With r2SCAN-D4//ωB97X-D3(BJ), we obtain for the gas-phase dissociative electron attachment e⁻ + Ni(MeCp)F → NiF⁻ + MeCp (remark: not checked against measurements; a ground state's spin is unsure) a thermochemical threshold energy at 0 K of 2.20 eV.
Calculations on the band of the antisymmetric C-H stretch of CH3 bonded to Si (2 modes per cell) at the reacting site after the step SiH3CH3(g) → SiH2CH3* + H* (at neighbouring atoms of two dimers in one row (bare Ge and bare Ge)) on clean, 2×1-reconstructed (001) face of silicon (2.4 nm² cell) with DFT-PBEsol (remark: not checked against measurements; the product may have lower forms) yield an infrared intensity (per cell, field normal to the surface) of 0.0 km/mol.